Simulation summary

formula; symmetry; functional; single-crystal elastic constant C44 [GPa]; isotropic Poisson ratio (VRH)
BaCoGa₆; #123; PET-OMat-S (machine-learned potential); 30.23; 0.278